crystal, symmetry, system, functional, remark, result
amorphous InGaZnO4 with 6.9 OH per nm², -, "band of the O-H stretch of OH bonded to Ga and In (one mode per cell) at the reacting site before the step O-H* + SiH3(NiPr2) → O-SiH3* + HNiPr2, 1.2 nm² cell", DFT (PBEsol), "such values missed their lab check in r2SCAN+rVV10; one small patch, and a learned potential made the glass", band position (harmonic approximation) 3670 cm-1
HfO2/Ge(001) stack, -, O atom (bonded to 2 Hf at 1.94 to 1.98 Å with an angle of 165°; 3.3 Å from the defect's centre; 2.3 Å into the amorphous HfO2 from the interface) at a Ge dangling bond (backed by two Ge and one O) with added F (charge 0; 0.2 Å into the amorphous HfO2 from the interface) in a stack, HSE06 ΔSCF, atoms' shifts narrowly missed their lab check; one small model of the interface, O 1s binding energy shift with respect to the same atom without the defect -0.21 eV
orthorhombic (Pca2_1) Hf0.5Zr0.5O2(001) ferroelectric capacitor with W(110) electrodes at zero bias, -, "8 cation planes thick, ordered alloy, bcc W strained to fit the film, abrupt single-domain model, polarization counted from cubic fluorite, with Sc in place of all the outermost cations and 1/2 O removed for each outermost cation at its top interface, polarized away from the top interface, at the interface that the polarization points toward", r²SCAN+rVV10, not checked against measurements, area-normalised count of contacts from film oxygen to electrode tungsten 8.8 per nm²; d_min(O_film–W_electrode) 2.01 Å; mean interfacial bond length between film O and electrode W 2.08 Å; area-normalised count of contacts from film zirconium to electrode tungsten 15.1 per nm²; d_min(Zr_film–W_electrode) 2.84 Å; mean interfacial bond length between film Zr and electrode W 3.28 Å
bare iridium (111) substrate, -, "band of the C-C stretch of CH bonded to two C and Ir (mixed with the bend of CH bonded to two C and Ir; the higher in wavenumber of 2 such; one mode per cell) at the reacting site before the step C5H5* + H* → CpH (earlier: CpH dissociates at a bond to H), cell area 1.0 nm²", r²SCAN+rVV10, such values missed their lab check in r2SCAN+rVV10, band position (harmonic approximation) 1324 cm-1
the second intermediate in the aqueous cleavage of the Si-Sb bond of SiF3-SbH2 (a cluster model of antimony-doped silicon) by F⁻, -, "3 further explicit waters, etchant at 1 mol/L, associative path; at this point: adduct", B3LYP-D4/C-PCM, -, "Si–Sb(leaving group) distance 2.690 Å; length of the new Si-O bond 1.980 Å; ∠(new bond, bond to LG) 90 deg"
amorphous oxide with a metal composition of In:Ga:Zn = 10:1:1, -, "O atom (neighbours Ga at 1.89 Å (which has 3 O), In at 2.14 Å (5 O), In at 2.29 Å (5 O), In at 2.29 Å (6 O); 2.27 Å from the defect) at an O vacancy (charge 0; the missing O was bonded to 2 In and 1 Ga; nearest metals Ga at 1.5 Å, In at 1.6 Å, In at 2.3 Å, In at 3.2 Å and In at 3.5 Å), convolved with a 1 eV broadening function, energies calibrated on the observed peak of ZnO", LAK with a full core hole on r²SCAN geometries, not checked against measurements; a learned potential made the glass, peak absorption cross section at the oxygen K edge (1st peak out of 3) 0.98 Mb; O K-edge XAS intensity at the top of peak 2 of 3 (as a cross section) 0.53 Mb; O K-edge NEXAFS cross section at the 3rd of 3 maxima 0.41 Mb
Zn-on-Hf substitutional defect near the amorphous HfO2/amorphous InGa3Zn2O8 heterointerface, -, "z = 0.9 Å into a-HfO2 (z = 0 at interface 2), bonding neighbors: 6 O", DFT (r2SCAN), one site in one model; a metastable level in HSE06; the glass itself may hold the carrier; the same calculation in HSE06 missed its lab check, -1/-2 trap level above the valence band edge of amorphous InGa3Zn2O8 0.64 eV
wurtzite ZnO, "P6_3mc, No. 186", "substitutional P impurity at the O site (PO), M_tot = 0 μ_B at q = +1, M_tot = 1 μ_B at q = 0", DFT (r2SCAN), one charge is never the lowest (negative U); the spin is unsure; a lower electronic state was found; from an extrapolated curve; such values missed their lab check, "relaxation energy in charge state 0, from the equilibrium geometry of charge state +1 2.61 eV"